HISS + transition-state theory with a kT/h prefactor run on O vacancy near the HfO2/SiO2/Si0.75Ge0.25(001) interface (Si0.75Ge0.25 strained to Si), 0.7 Å into the amorphous SiO2 from interface 1, the upper (001) face of Si0.75Ge0.25 against SiO2, total charge 0, reaction: Si-Si + HF → Si-F + H-Si (remark: one path at one site in one model; the products have a lower arrangement; not checked against measurements) finished: zero-point-corrected log10 of the reverse reaction rate in s⁻¹ at 125 °C = -24.8, zero-point-corrected log10 of the reverse reaction rate in s⁻¹ at 400 °C = -9.2
HSE06+D3(BJ) + transition-state theory with a kT/h prefactor run on vacant oxygen site near the boundary between (001)-oriented SnO and its amorphous Al2O3 overlayer, 2.7 Å into the amorphous Al2O3 from interface 1, total charge 0, reaction: the O vacancy + H2 → 2 H on its cations (remark: one path at one site in one model; the products have a lower arrangement; not checked against measurements) finished: zero-point-corrected log10 of the reverse reaction rate in s⁻¹ at 125 °C = -6.1, zero-point-corrected log10 of the reverse reaction rate in s⁻¹ at 400 °C = 1.9
HISS + transition-state theory with a kT/h prefactor run on an O vacancy near the interface of amorphous HfO2 on amorphous SiO2 (model 2), 1.0 Å into the amorphous HfO2 from interface 1, total charge +2, reaction: H in the O vacancy + H on a nearby anion → the vacancy + H2 (remark: one path at one site in one model; not checked against measurements) finished: zero-point-corrected log10 of the reverse reaction rate in s⁻¹ at 125 °C = 10.8, zero-point-corrected log10 of the reverse reaction rate in s⁻¹ at 400 °C = 11.9
r²SCAN+rVV10 + transition-state theory with a kT/h prefactor run on interfacial Si dangling bond (C₃ back-bonds) at nitrided SiO2 on polar 4H-SiC, 0.7 Å into the 4H-SiC from interface 1, the Si face, (0001), of 4H-SiC against nitrided SiO2, total charge 0, reaction: Si-F + H2O → Si-OH + HF (remark: one path at one site in one model; an end point may not be fully relaxed; not checked against measurements) finished: zero-point-corrected log10 of the reverse reaction rate in s⁻¹ at 125 °C = -5.1, zero-point-corrected log10 of the reverse reaction rate in s⁻¹ at 400 °C = 2.5